At the r2SCAN ΔSCF level, C on O's site in α-Al2O3 (R-3c) (charge -2, atom: O with 3 Al at 1.77 to 1.85 Å, 2.1 Å from the defect) (remark: such values missed their lab check) shows an O 1s core-level shift relative to the perfect crystal of -1.74 eV, an initial-state component of the oxygen 1s XPS chemical shift, referenced to the defect-free host of -1.88 eV and a final-state relaxation contribution to the O 1s BE shift from the perfect-lattice value of 0.14 eV. According to scalar-relativistic r2SCAN, an isolated pair of neutral V and Pb atoms (lowest electronic state found, spin-unrestricted) has a spin-squared expectation value ⟨S²⟩ at 1.3 Å of 4.44, a spin-squared expectation value ⟨S²⟩ at 1.4 Å of 4.26, a spin-squared expectation value ⟨S²⟩ at 1.5 Å of 4.16, a spin-squared expectation value ⟨S²⟩ at 1.6 Å of 4.14, a spin-squared expectation value ⟨S²⟩ at 1.8 Å of 4.14 and a spin-squared expectation value ⟨S²⟩ at 2 Å of 4.40. According to r2SCAN+rVV10//rev-vdW-DF2, the dissociation of adsorbed CH3CH2CH2CH2 into adsorbed CH3CH2CHCH2 and H on Rh(111) (remark: the same calculation in rev-vdW-DF2 missed its lab check; the slab's lower magnetic state isn't used) has an activation barrier relative to the adsorbed reactant of 0.26 eV. At the HSE06 on r2SCAN geometries level, an In atom (bonded to 6 O; to 5 O without the defect; 3.84 Å from the defect) at an O vacancy holding one H (charge +1; as H on metal; the missing O was bonded to 4 In; nearest metals In at 2.2 Å, In at 2.2 Å, In at 2.4 Å, In at 2.6 Å and In at 3.6 Å) in non-crystalline In2O3 (remark: such values missed their lab check, which had only other elements; a learned potential made the glass; includes a lasting rearrangement of the glass; the sign means little, as η is near 1) shows a ¹¹⁵In NQCC (C_Q) of 273 MHz. At the r2SCAN-D4//ωB97X-D3(BJ) level, Cl atom elimination from SiCl2(OH) upon gas-phase electron capture to leave the SiCl(OH)⁻ anion (remark: not checked against measurements) shows a 0 K thermochemical threshold energy of 2.44 eV. At the r2SCAN with spin–orbit coupling + Boltzmann transport with a constant mean free path level, tetragonal Zr4CuP (zirconium copper phosphide) (P4/mcc) (after r2SCAN structural relaxation) (remark: the same calculation in r2SCAN missed its lab check) shows an ordinary R_H (B ∥ a, B → 0, 295 K) of 1.63 ×10⁻¹⁰ m³/C, an ordinary Hall coefficient R_0 in the low-field limit (T = 295 K, H ∥ c, negative for electrons) of 1.09 ×10⁻¹⁰ m³/C and an ordinary ⟨R_H⟩ (295 K, B → 0, orientation average) of 1.45 ×10⁻¹⁰ m³/C. According to rev-vdW-DF2, the reaction CCHCC* → CHC* + C2* on Si-terminated PtSi(011) (axes b < a < c) (remark: this method missed its lab check) has an activation barrier relative to the adsorbed reactant of 2.10 eV. At the r²SCAN level, an In atom (bonded to 5 O at 2.05 to 2.29 Å) in amorphous 1:2:1 indium-gallium-zinc oxide (defect-free, melt-quenched sample 4) (remark: such values missed their lab check, which had only other elements; a learned potential made the glass) shows a ¹¹⁵In NQCC (C_Q) of 119 MHz and a η_Q of 0.60. At the HSE level, a cobalt-for-yttrium substitution (Co(Y)) in monoclinic YAl3N4 (yttrium aluminum nitride) (Cm) (alloy with an ordered atomic arrangement) (remark: this method missed its lab check on levels) shows a zero-phonon energy for hole capture at a centre of charge -1 of 1.94 eV, a reorganisation energy λ for hole capture by a centre of charge -1 of 0.62 eV, an avg. phonon energy (h⁺ capture at q = -1) of 82 meV, a HR factor S, lower limit (h⁺ capture, charge state -1) of 7.6, a classical barrier ΔE_b for non-radiative hole capture in the -1 charge state of 0.69 eV and a peak photon energy emitted if hole capture by the -1 charge state is radiative of 1.31 eV. At the r2SCAN+rVV10 level, a free-standing Hf0.5Zr0.5O2 slab (parent phase: tetragonal P42/nmc, orientation: (100), cation layers: 3) (3.6 x 3.6 x 5.2 Å reference cell for hkl, interleaved Hf and Zr planes, uncovered surfaces) (remark: not checked against measurements; the film left that phase as it relaxed, and what it became depends on the search) shows a mean cation–O bond length for 2-coordinate O on the higher-vacuum-level side of 2.00 Å, a mean QTAIM charge of O coordinated by 2 cations at the surface with the higher vacuum level of -1.24 e, a mean cation–O bond length for 3-coordinate O on the higher-vacuum-level side of 2.13 Å and a mean QTAIM charge of O coordinated by 3 cations at the surface with the higher vacuum level of -1.32 e. At the ωB97M(2)//PBE0-D3(BJ) level, the gas-phase reaction Sr(Me-amd)2 → Sr(Me-amd) + Me-amd (Me-amd: N,N'-dimethylacetamidinato) (remark: not checked against measurements) shows a DH_298 (bond dissociation enthalpy) of 392.3 kJ mol⁻¹. According to GGA-PBEsol, P21/c monoclinic ZrO2 with cation-site La (3.12%) and anion-site Cl (1.56%) (no applied stress, one SQS realization with cell contents Zr31LaO63Cl) (remark: not checked against measurements) has a shortest pseudocubic lattice parameter of 5.154 Å, an intermediate axis length of the pseudocubic unit cell of 5.259 Å and a max(a_pc, b_pc, c_pc) of 5.287 Å. According to HSE06 on r2SCAN geometries, β-phase Ga2O3 (C2/m) at a doping level of 3.2×10²¹ cm⁻³ (Ta substituting for 8.33% of the Ga atoms) (uncharged dopants in a regular array, each next to 6 oxygen atoms, r2SCAN lattice as before doping, SOC ignored) (remark: not checked against measurements; dopant states pin the Fermi level, so the carrier count is an estimate) has a doping-induced shift of the lowest sublevel of the split conduction band edge (majority spin) of -0.514 eV, a majority-spin spectral weight of the lowest CBM sublevel of 28 %, a shift of the second-lowest majority-spin component of the split CBM relative to the undoped CBM of 0.038 eV and a spectral weight of the second-lowest level into which the conduction band edge splits (majority spin) of 68 %. According to BEEF-vdW on rescaled rev-vdW-DF2 geometries, Cu in place of one Mo atom 0.7 Å below the Mo(111) surface (remark: the same calculation in rev-vdW-DF2 missed its lab check on pure metals) has an E_sub (Cu replacing Mo, solid Cu and Mo as references) of 0.32 eV. According to HSE, diffusion of the Sc(Ga)-V(Ga) complex in beta-Ga2O3 (path: the lowest for long-range travel along one line, charge -3) (remark: depends on the cell's size; a rival form or path lies close; not checked against measurements) has a minimum eigenvalue of ΔP_ij = P_ij(saddle) − ⟨P_ij(ground state)⟩, averaged over orientations, P being the elastic dipole tensor (positive for expansion) of -2.4 eV, a second-largest eigenvalue of the migration dipole tensor P_sad − ⟨P_gs⟩, ground state averaged over its orientations, positive sign for dilation of 4.2 eV and a maximum eigenvalue of the elastic dipole difference P_saddle − ⟨P_gs⟩, with ⟨ ⟩ the average over orientations (positive = expansive) of 17.5 eV. At the HSE level, wurtzite GaN with Sr on 25% of the cation sites and Hf on 25% of the cation sites (stress-free, one quasi-random Ga24Sr12Hf12N48 cell) (remark: not checked against measurements) shows a v_L along c at constant D of 5.24 km s⁻¹. At the r2SCAN-D4//ωB97X-D3(BJ) level, the gas-phase dissociative ionization e⁻ + InCpCl2 → InCl2 + Cp⁺ + 2 e⁻ (remark: not checked against measurements) shows a 0 K thermochemical threshold energy of 10.25 eV. According to r²SCAN, an O atom (bonded to 2 Ga and 2 Zn; 3.67 Å from the defect) at an O vacancy (charge 0; the missing O was bonded to 2 Ga and 2 Zn; nearest metals Ga at 1.5 Å, Ga at 1.7 Å, Zn at 2.5 Å, Zn at 2.6 Å and Ga at 3.3 Å) in amorphous Ga-Zn mixed oxide with a molar Ga-to-Zn ratio of 5:1 (remark: not checked against measurements; a learned potential made the glass; with the core hole its sign may differ) has an O 1s BE shift (initial state only) vs. mean O BE of the defect-free film of 0.26 eV and an initial-state O 1s core-level binding energy shift relative to the same atom in the defect-free structure of -0.12 eV. According to DFT-LDA, wurtzite Ga0.75Sc0.25N doped with 12.5% Lu on the cation sites (no applied stress, one SQS realization with cell contents Ga30Sc12Lu6N48) (remark: the same calculation in r2SCAN+rVV10 missed its lab check) has an electronic dielectric constant in the basal plane of 6.24 and an electronic dielectric constant along [0001] of 6.49. At the one-shot HSE06 on r2SCAN+rVV10 orbitals and geometries level, an unsupported 6-cation-layer slab model of the rutile (P42/mnm) TiO2 (100) surface ((2×2) surface cell of 54 Å², 3 HCl adsorbed per side) (remark: not checked against measurements; sensitive to the arrangement of H) shows a change in ionization potential relative to the bare film (from the bulk VBM, averaged over both surfaces) of 0.43 eV. At the r2SCAN+rVV10 level, the reaction [C6H17N2Si]* + HfCp2Cl2 → Cl* + [C6H17N2Si]Hf(C5H5)2Cl* (HfCp2Cl2 = dichlorobis(cyclopentadienyl)hafnium) at a full inhibitor layer of bis(dimethylamino)dimethylsilane (bound by SiMe2(NMe2)2 → SiC6H17N2* + ½ H2; 1.9 per nm²) on bare Ru(0001) (1.57 nm² cell) (remark: not checked against measurements; from a constrained structure, not a true saddle; the true top may be higher) shows a transition-state energy relative to the separated reactants of 1.41 eV and a barrier height measured from the adsorbed state of 2.06 eV. At the r2SCAN on r2SCAN+rVV10 geometries level, one N2 molecule in phosphosilicate glass (P/Si molar ratio 0.125, simulated as Si32P4O74) (site of lowest insertion energy in one supercell, nearest atom of the unperturbed glass 3.25 Å from its center, tightest contact N–O 3.13 Å) (remark: not checked against measurements; the glass is a bond-switching model) shows a solution energy (relative to the free gas, negative if bound) of -0.08 eV. According to r²SCAN, the Y vacancy on Al/Y-terminated D019 Al3Y(10-10) (ideal cut, lowest-energy termination) (remark: not checked against measurements; a lower path may exist) has a harmonic TST attempt frequency for the [001] hop of 240 THz and a ν_imag at the saddle point (magnitude), along [001] of 3.1 THz. According to r²SCAN, the 24 Zn atoms in low-density amorphous structure of InGaZnO4 at 5.24 grams per cubic centimetre (defect-free, melt-quenched sample 7) (remark: not checked against measurements; a learned potential made the glass) has an average initial-state Zn 1s binding energy shift of the 23 atoms coordinated by 4 O, relative to the average over all Zn atoms of 0.01 eV.